DFT results

Boltzmann equation in r2SCAN gives calcium ferrite-type MgAl2O4 in Pnma a fraction of the phonon thermal conductivity carried by interband tunneling at room temperature (r2SCAN BTE) of 10.93 %, a max/min LTC anisotropy at room temperature (DFT-r2SCAN + BTE) of 2.72, a r2SCAN BTE phonon thermal conductivity κph in the direction of poorest heat conduction at room temperature of 6.00 W/(m·K), a mean relative phonon linewidth at room temperature (BTE, r2SCAN) of 1.82 % and an average lattice thermal conductivity at room temperature (r2SCAN) of 9.6 W/(m·K). In the lab, MgAl2O4 (spinel, Fd-3m) shows a thermal conductivity of 15.1 W/(m K) (ceramic).